Relaxed structures from a DFT study of Bi on W's site at the 1/2⟨111⟩ edge dislocation in W (Im-3m)

They can include metastable forms and reference structures, such as a clean host or a free molecule. Learned potentials proposed many of the starting structures, and made any amorphous part.

The defect in the dipole's cell (BiW608), relaxed in PBEsol with the first 428 atoms held:
609
Lattice="39.8148 0 0 0.4843 31.2347 -2.5757 0 0 7.7272" pbc="T T T"
W 0.711 15.689 -1.291
W 3.355 15.82 -1.294
W 16.659 15.759 -1.286
W 6.01 15.929 -1.294
W 14.012 15.882 -1.284
W 8.679 15.984 -1.291
W 11.351 15.967 -1.287
W 0.592 20.234 -1.29
W 3.272 20.339 -1.292
W 16.762 20.297 -1.286
W 5.967 20.417 -1.292
W 11.377 20.444 -1.288
W 14.076 20.389 -1.286
W 8.672 20.455 -1.29
W 0.388 24.712 -1.285
W 3.152 24.807 -1.289
W 16.925 24.777 -1.291
W 5.909 24.88 -1.291
W 8.663 24.918 -1.29
W 11.415 24.911 -1.289
W 14.168 24.861 -1.289
W 22.781 28.905 -1.29
W 19.92 29.047 -1.291
W 37.164 28.962 -1.287
W 40.011 29.091 -1.287
W 3.028 29.21 -1.289
W 17.08 29.177 -1.29
W 5.849 29.31 -1.29
W 14.257 29.289 -1.29
W 8.653 29.368 -1.291
W 11.45 29.361 -1.29
W 5.374 9.097 -0.057
W 7.901 9.272 -0.063
W 0.574 0.068 -0.001
W 17.627 0.074 -0.002
W 3.426 0.197 -0.001
W 14.772 0.211 -0.003
W 6.273 0.311 -0.003
W 11.928 0.324 0
W 9.102 0.365 -0.002
W 26.237 4.12 -0.001
W 29.012 4.095 0
W 31.789 4.123 0.001
W 23.455 4.192 0
W 34.573 4.195 0
W 20.657 4.295 0.002
W 37.372 4.295 -0.003
W 0.37 4.408 -0.006
W 17.84 4.415 0.005
W 3.21 4.536 -0.01
W 14.991 4.553 0.006
W 6.105 4.687 -0.01
W 12.079 4.715 -0.001
W 9.093 4.819 0
W 23.569 8.638 -0.002
W 26.292 8.576 -0.002
W 29.019 8.553 -0.001
W 31.748 8.574 0.001
W 34.474 8.634 0.002
W 20.855 8.729 0.001
W 37.193 8.722 -0.002
W 18.154 8.838 0.008
W 39.901 8.827 -0.008
W 2.76 8.949 -0.023
W 15.489 8.968 0.026
W 10.375 9.293 0.041
W 18.364 13.384 -0.001
W 39.701 13.363 0
W 2.523 13.502 -0.004
W 15.731 13.528 0.002
W 5.157 13.643 -0.005
W 7.801 13.742 -0.004
W 13.098 13.666 0.002
W 10.452 13.753 0
W 2.43 18.047 -0.005
W 5.097 18.148 -0.005
W 15.82 18.071 0.002
W 7.779 18.21 -0.003
W 10.468 18.217 0
W 13.151 18.166 0.002
W 2.308 22.552 -0.002
W 5.031 22.632 -0.004
W 15.933 22.578 -0.001
W 7.758 22.681 -0.003
W 10.486 22.687 -0.001
W 13.212 22.651 0
W 18.875 26.91 -0.005
W 39.164 26.873 0.003
W 2.158 26.983 0
W 16.072 27.02 -0.002
W 4.952 27.076 -0.002
W 7.733 27.134 -0.003
W 10.508 27.145 -0.002
W 13.285 27.104 -0.001
W 27.611 30.897 -0.001
W 30.434 30.887 0.001
W 24.773 30.992 0
W 33.269 30.965 0
W 21.919 31.124 0
W 36.119 31.087 -0.002
W 38.972 31.217 -0.001
W 12.895 9.13 0.063
W 7.845 6.914 1.249
W 25.276 1.925 1.288
W 28.078 1.872 1.288
W 30.875 1.887 1.288
W 22.458 2.027 1.288
W 33.685 1.962 1.288
W 36.509 2.071 1.286
W 19.623 2.152 1.289
W 39.346 2.193 1.285
W 2.385 2.325 1.284
W 16.77 2.29 1.288
W 13.895 2.44 1.286
W 5.261 2.468 1.286
W 8.141 2.579 1.282
W 11.014 2.568 1.288
W 28.098 6.325 1.287
W 30.85 6.332 1.288
W 22.591 6.436 1.289
W 25.346 6.362 1.287
W 33.605 6.383 1.288
W 19.829 6.534 1.292
W 36.365 6.465 1.286
W 17.058 6.646 1.3
W 39.13 6.564 1.281
W 2.091 6.674 1.271
W 4.908 6.789 1.259
W 14.248 6.765 1.31
W 11.331 6.902 1.325
W 36.219 10.936 1.29
W 20.054 11.022 1.287
W 38.894 11.047 1.287
W 17.401 11.149 1.293
W 1.731 11.175 1.279
W 4.355 11.326 1.27
W 14.775 11.3 1.302
W 6.958 11.479 1.267
W 9.565 11.543 1.288
W 12.173 11.461 1.306
W 1.592 15.734 1.284
W 17.539 15.714 1.289
W 14.896 15.844 1.292
W 4.239 15.86 1.281
W 12.24 15.945 1.29
W 6.899 15.955 1.283
W 9.57 15.986 1.287
W 1.483 20.271 1.284
W 17.653 20.261 1.288
W 4.169 20.369 1.283
W 6.868 20.435 1.285
W 12.278 20.431 1.289
W 14.973 20.361 1.29
W 9.574 20.457 1.287
W 1.309 24.746 1.289
W 17.845 24.745 1.283
W 4.072 24.835 1.286
W 15.086 24.836 1.286
W 6.828 24.898 1.285
W 9.58 24.921 1.286
W 12.332 24.899 1.287
W 35.253 28.87 1.289
W 20.871 29.001 1.285
W 38.115 29.006 1.289
W 1.141 29.131 1.288
W 18.025 29.135 1.285
W 3.97 29.246 1.286
W 6.786 29.336 1.285
W 12.383 29.343 1.285
W 15.196 29.255 1.286
W 9.586 29.374 1.285
W 3.644 8.994 2.544
W 6.228 9.16 2.504
W 8.746 9.3 2.54
W 18.579 0.028 2.575
W 1.525 0.112 2.575
W 4.377 0.238 2.574
W 15.724 0.166 2.573
W 7.218 0.338 2.571
W 12.874 0.291 2.574
W 10.042 0.362 2.574
W 27.163 4.106 2.575
W 29.937 4.099 2.576
W 32.716 4.143 2.576
W 24.384 4.164 2.575
W 35.505 4.226 2.575
W 21.591 4.258 2.577
W 38.308 4.331 2.572
W 1.313 4.449 2.568
W 18.781 4.373 2.579
W 15.946 4.505 2.583
W 4.167 4.583 2.566
W 7.089 4.737 2.574
W 13.058 4.661 2.581
W 10.076 4.81 2.566
W 24.476 8.614 2.573
W 27.2 8.563 2.574
W 29.928 8.555 2.576
W 32.656 8.59 2.577
W 21.758 8.696 2.575
W 35.381 8.661 2.577
W 19.052 8.8 2.581
W 38.098 8.755 2.572
W 0.982 8.865 2.564
W 16.375 8.921 2.593
W 13.754 9.07 2.625
W 11.222 9.255 2.642
W 19.244 13.339 2.574
W 37.936 13.276 2.577
W 0.766 13.408 2.574
W 16.608 13.479 2.577
W 3.401 13.55 2.571
W 13.976 13.623 2.578
W 6.037 13.683 2.571
W 11.336 13.732 2.577
W 8.685 13.758 2.573
W 0.66 17.966 2.572
W 16.705 18.033 2.577
W 3.317 18.084 2.57
W 14.043 18.138 2.578
W 5.99 18.174 2.571
W 8.675 18.219 2.573
W 11.364 18.205 2.576
W 0.498 22.487 2.577
W 16.838 22.548 2.574
W 3.215 22.581 2.572
W 14.12 22.63 2.576
W 5.939 22.653 2.572
W 8.667 22.688 2.573
W 11.395 22.68 2.575
W 19.814 26.871 2.57
W 40.102 26.911 2.577
W 3.09 27.016 2.574
W 17.005 26.986 2.572
W 5.88 27.1 2.573
W 8.658 27.144 2.573
W 11.433 27.137 2.574
W 14.212 27.08 2.574
W 28.553 30.881 2.576
W 31.377 30.904 2.578
W 25.72 30.953 2.575
W 34.218 31.004 2.575
W 22.871 31.078 2.576
W 37.07 31.13 2.574
W 20.015 31.216 2.575
W 3.022 6.712 3.841
W 5.87 6.835 3.829
W 5.223 11.382 3.842
W 7.826 11.514 3.846
W 26.212 1.9 3.864
W 29.01 1.869 3.864
W 31.81 1.906 3.864
W 23.399 1.989 3.863
W 34.625 1.996 3.863
W 20.57 2.109 3.864
W 37.454 2.111 3.861
W 0.48 2.236 3.86
W 17.724 2.243 3.864
W 3.342 2.372 3.86
W 14.856 2.39 3.862
W 6.223 2.512 3.862
W 11.973 2.532 3.86
W 9.099 2.584 3.859
W 26.263 6.345 3.862
W 29.015 6.322 3.863
W 31.768 6.345 3.864
W 23.51 6.408 3.863
W 34.524 6.407 3.863
W 20.75 6.499 3.866
W 37.286 6.497 3.86
W 0.238 6.599 3.854
W 17.984 6.607 3.872
W 15.193 6.724 3.884
W 8.96 6.919 3.85
W 12.319 6.864 3.899
W 20.943 10.983 3.861
W 37.113 10.971 3.865
W 18.283 11.105 3.866
W 39.78 11.088 3.86
W 2.609 11.222 3.852
W 15.648 11.246 3.874
W 13.041 11.413 3.883
W 10.437 11.53 3.874
W 39.646 15.643 3.862
W 18.419 15.668 3.863
W 2.473 15.778 3.858
W 15.778 15.802 3.867
W 5.124 15.897 3.857
W 13.127 15.916 3.867
W 7.788 15.974 3.86
W 10.46 15.981 3.864
W 2.377 20.306 3.859
W 15.868 20.331 3.865
W 5.068 20.395 3.859
W 7.77 20.447 3.861
W 13.178 20.412 3.865
W 10.476 20.453 3.863
W 18.767 24.71 3.857
W 39.28 24.678 3.868
W 2.231 24.778 3.863
W 16.005 24.808 3.861
W 4.99 24.859 3.861
W 7.746 24.911 3.861
W 10.498 24.919 3.862
W 13.25 24.882 3.862
W 36.209 28.917 3.865
W 21.824 28.954 3.861
W 39.063 29.049 3.864
W 18.971 29.092 3.86
W 2.086 29.171 3.863
W 16.137 29.217 3.861
W 4.91 29.28 3.861
W 13.319 29.319 3.861
W 7.72 29.356 3.861
W 10.518 29.371 3.861
W 16.676 0.12 5.149
W 5.325 0.277 5.149
W 13.822 0.253 5.149
W 8.161 0.356 5.148
W 36.438 4.259 5.149
W 39.246 4.369 5.146
W 2.259 4.491 5.142
W 5.133 4.634 5.141
W 11.078 4.768 5.137
W 25.384 8.593 5.149
W 39.001 8.79 5.146
W 1.873 8.905 5.135
W 4.513 9.043 5.108
W 7.064 9.223 5.073
W 20.125 13.295 5.148
W 1.645 13.455 5.149
W 4.278 13.598 5.146
W 6.918 13.717 5.147
W 1.544 18.008 5.147
W 4.206 18.118 5.146
W 6.884 18.195 5.147
W 17.742 22.515 5.148
W 4.122 22.608 5.147
W 6.848 22.669 5.148
W 20.755 26.829 5.144
W 17.939 26.949 5.147
W 6.806 27.119 5.148
W 9.583 27.148 5.149
W 15.141 27.052 5.149
W 39.438 0.025 5.15
W 2.475 0.155 5.151
W 10.984 0.347 5.151
W 25.311 4.14 5.151
W 28.088 4.098 5.151
W 30.863 4.108 5.152
W 22.524 4.224 5.152
W 33.644 4.167 5.151
W 19.72 4.334 5.154
W 16.896 4.459 5.158
W 14.028 4.606 5.156
W 8.095 4.783 5.159
W 28.11 8.556 5.15
W 30.838 8.562 5.152
W 33.565 8.611 5.153
W 22.663 8.666 5.15
W 36.287 8.69 5.151
W 19.952 8.763 5.154
W 17.263 8.878 5.163
W 14.616 9.017 5.187
W 12.057 9.2 5.225
W 9.556 9.3 5.156
W 38.819 13.319 5.152
W 17.486 13.431 5.151
W 14.854 13.577 5.154
W 12.218 13.703 5.154
W 9.568 13.762 5.15
W 17.589 17.992 5.153
W 14.932 18.106 5.154
W 9.572 18.221 5.15
W 12.259 18.189 5.153
W 1.403 22.52 5.151
W 15.027 22.606 5.151
W 9.577 22.69 5.15
W 12.304 22.668 5.151
W 38.225 26.834 5.155
W 1.223 26.947 5.152
W 4.022 27.047 5.15
W 12.358 27.123 5.15
W 26.667 30.92 5.15
W 29.493 30.878 5.151
W 32.322 30.931 5.152
W 23.822 31.034 5.152
W 35.168 31.045 5.15
W 20.968 31.17 5.151
W 38.021 31.173 5.15
W 27.145 1.883 6.44
W 29.943 1.875 6.44
W 32.746 1.932 6.439
W 24.338 1.955 6.439
W 35.567 2.032 6.438
W 21.515 2.067 6.44
W 18.675 2.197 6.44
W 38.399 2.151 6.436
W 1.431 2.28 6.436
W 15.814 2.339 6.439
W 4.301 2.42 6.437
W 12.933 2.49 6.436
W 7.182 2.55 6.436
W 10.057 2.582 6.439
W 27.181 6.332 6.438
W 29.933 6.325 6.439
W 24.428 6.383 6.439
W 32.686 6.362 6.44
W 35.444 6.435 6.438
W 21.671 6.467 6.441
W 38.208 6.53 6.435
W 1.163 6.636 6.426
W 18.907 6.569 6.446
W 3.961 6.749 6.413
W 6.849 6.882 6.393
W 21.835 10.947 6.436
W 38.005 11.008 6.439
W 0.849 11.131 6.433
W 19.167 11.063 6.44
W 16.523 11.196 6.447
W 3.483 11.273 6.424
W 6.089 11.435 6.417
W 8.694 11.537 6.429
W 16.128 6.685 6.456
W 13.293 6.811 6.466
W 10.273 6.922 6.451
W 13.906 11.357 6.457
W 11.304 11.501 6.455
W 27.289 19.747 -1.315
W 24.68 19.889 -1.31
W 22.067 20.047 -1.305
W 35.121 19.969 -1.27
W 37.753 20.111 -1.281
W 19.424 20.181 -1.29
W 25.293 24.437 -1.322
W 28.301 24.352 -1.288
W 34.639 24.498 -1.26
W 22.463 24.561 -1.309
W 37.435 24.606 -1.275
W 19.687 24.675 -1.297
W 28.536 28.666 -1.29
W 31.415 28.697 -1.288
W 25.659 28.758 -1.287
W 34.296 28.823 -1.287
W 29.932 19.705 -1.22
W 32.52 19.809 -1.249
W 31.753 24.359 -1.242
W 26.532 22.059 -0.086
W 26.333 13.045 -0.001
W 29.024 13.017 -0.001
W 31.717 13.038 0
W 23.662 13.136 -0.004
W 34.392 13.122 0.002
W 37.054 13.233 0.003
W 21.006 13.251 -0.004
W 26.367 17.529 -0.009
W 29.028 17.465 -0.001
W 31.692 17.514 0.007
W 34.325 17.641 0.006
W 23.736 17.665 -0.009
W 21.107 17.812 -0.004
W 36.956 17.786 0.003
W 18.47 17.948 0
W 39.594 17.922 -0.002
W 29.042 21.969 -0.012
W 23.971 22.229 -0.045
W 34.092 22.2 0.049
W 36.728 22.337 0.018
W 21.329 22.367 -0.017
W 18.643 22.481 -0.005
W 39.412 22.452 0.004
W 27.508 26.494 0.02
W 30.507 26.476 -0.019
W 24.563 26.642 -0.008
W 33.464 26.611 0.01
W 21.697 26.787 -0.01
W 36.339 26.752 0.009
W 31.541 22.032 0.084
W 28.131 19.717 1.214
W 25.543 19.834 1.246
W 26.268 24.381 1.248
W 25.417 10.83 1.284
W 28.12 10.786 1.287
W 30.827 10.793 1.288
W 33.531 10.844 1.291
W 22.727 10.912 1.284
W 28.13 15.245 1.28
W 25.471 15.328 1.281
W 30.812 15.256 1.288
W 33.476 15.341 1.294
W 22.815 15.439 1.28
W 36.127 15.462 1.292
W 20.177 15.575 1.285
W 38.767 15.597 1.288
W 30.775 19.732 1.31
W 33.385 19.86 1.309
W 22.941 19.998 1.269
W 35.995 20.019 1.304
W 20.308 20.138 1.28
W 38.636 20.154 1.289
W 29.64 24.356 1.284
W 32.731 24.409 1.327
W 23.397 24.525 1.261
W 35.577 24.533 1.311
W 20.61 24.638 1.275
W 38.359 24.643 1.297
W 26.619 28.718 1.29
W 29.498 28.664 1.29
W 32.374 28.733 1.287
W 23.737 28.856 1.287
W 29.93 17.416 2.545
W 27.366 22.004 2.49
W 24.829 22.185 2.511
W 27.23 13.031 2.573
W 29.922 13.017 2.576
W 24.55 13.102 2.572
W 32.607 13.065 2.576
W 21.889 13.21 2.572
W 35.281 13.156 2.578
W 27.25 17.501 2.564
W 24.608 17.613 2.562
W 32.572 17.554 2.579
W 35.202 17.69 2.582
W 21.984 17.766 2.571
W 37.836 17.831 2.576
W 19.348 17.903 2.574
W 29.86 22.036 2.573
W 34.961 22.247 2.612
W 22.215 22.321 2.553
W 19.54 22.445 2.567
W 37.62 22.379 2.587
W 28.517 26.446 2.584
W 31.508 26.511 2.577
W 25.531 26.588 2.567
W 22.647 26.741 2.566
W 34.43 26.661 2.585
W 37.284 26.794 2.583
W 32.381 22.082 2.654
W 26.34 19.793 3.827
W 23.797 19.945 3.839
W 27.254 24.359 3.816
W 24.342 24.483 3.836
W 21.535 24.599 3.847
W 26.316 10.81 3.861
W 29.022 10.783 3.863
W 31.729 10.805 3.864
W 23.623 10.881 3.859
W 34.427 10.873 3.867
W 29.027 15.235 3.863
W 26.349 15.285 3.855
W 31.706 15.274 3.87
W 23.697 15.398 3.856
W 34.361 15.379 3.87
W 21.056 15.529 3.859
W 37.007 15.507 3.866
Bi 29.031 19.707 3.859
W 31.723 19.768 3.899
W 34.266 19.916 3.888
W 21.179 20.095 3.854
W 36.882 20.067 3.872
W 18.54 20.221 3.862
W 39.52 20.194 3.864
W 30.759 24.344 3.907
W 33.69 24.456 3.894
W 36.508 24.569 3.881
W 27.579 28.68 3.862
W 30.456 28.667 3.867
W 24.698 28.806 3.863
W 33.335 28.776 3.864
W 25.444 13.075 5.149
W 22.775 13.171 5.148
W 25.488 17.573 5.146
W 22.86 17.716 5.143
W 28.213 22.04 5.137
W 25.689 22.117 5.078
W 23.099 22.277 5.117
W 20.436 22.407 5.14
W 29.503 26.435 5.149
W 26.511 26.536 5.149
W 23.601 26.694 5.142
W 28.127 13.02 5.15
W 30.819 13.026 5.153
W 33.503 13.09 5.154
W 36.168 13.194 5.154
W 28.128 17.421 5.181
W 30.808 17.488 5.161
W 33.453 17.591 5.163
W 36.079 17.74 5.155
W 20.228 17.858 5.15
W 38.715 17.877 5.152
W 30.703 21.98 5.226
W 33.235 22.155 5.22
W 35.842 22.292 5.176
W 38.516 22.416 5.16
W 32.495 26.56 5.161
W 35.387 26.707 5.161
W 27.218 10.796 6.438
W 29.924 10.784 6.439
W 32.63 10.823 6.441
W 24.517 10.851 6.435
W 35.325 10.902 6.442
W 29.923 15.242 6.446
W 27.242 15.263 6.438
W 32.585 15.313 6.444
W 24.581 15.358 6.432
W 35.244 15.418 6.446
W 21.934 15.483 6.434
W 19.297 15.621 6.438
W 37.887 15.552 6.441
